First-principles data

According to r2SCAN, Hf3PtN (space group Cmcm) has a magnetization M of 0.00 μB/atom.
At the r2SCAN level, a neutral Gd vacancy in BaGd2NiO5 (space group Immm) shows a change in total cell magnetization due to one vacancy of 8 Bohr magnetons.
According to r²SCAN+rVV10, Ba4Zr3TiO12 (space group P4/mmm) has a G of 106 GPa and a Young's modulus of 264 GPa.
At the r2SCAN level, ErRhGe(201) surface (space group Pnma) shows a surface energy σ of 1.55 J/m^2.